crystal  space group  method  remark  mixing energy relative to Nb2GaC and Nb2GaB in the P63/mmc structure [meV/atom]
Nb4Ga2BC  #162  optB88-vdW  doubtful: it includes the strain energy of another functional's geometry  -14.40